Crystal & Space group & Method & Net magnetic moment [μB per atom] & expt. \\
\hline
FeTiSnO$_{6}$ & #14 & r2SCAN+U+rVV10 & 0.06 & - \\
Bi$_{4}$Te$_{5}$ & #12 & HSE06+D3 & 0.00 & - \\
iron(II) molybdate (FeMoO4) & Cc, monoclinic & r2SCAN+U & 0.00 & - \\
TlOsO$_{4}$ & #141 & r2SCAN & 0.00 & - \\
Ti$_{2}$Fe$_{3}$Si & #194 & r2SCAN & 0.67 & - \\
LiPdAg$_{4}$ & #12 & r2SCAN & 0.00 & - \\
InMo$_{3}$F$_{12}$ & #166 & r2SCAN & 0.00 & - \\
Sr$_{2}$FeCo$_{2}$NiP$_{4}$ & #115 & r2SCAN & 0.00 & - \\
LiTi$_{2}$Fe$_{2}$Rh$_{4}$Ga$_{3}$ & #164 & PBEsol & 0.00 & - \\
VCoSb & F-43m & r2SCAN+rVV10 & 0.33 & saturation moment per atom 0.06 μB (C1_b half-Heusler) \\
HfTa2Sn3 & C2/m & r2SCAN & 0.00 & - \\
CoAlO$_{3}$ & #148 & r2SCAN+U & 0.00 & - \\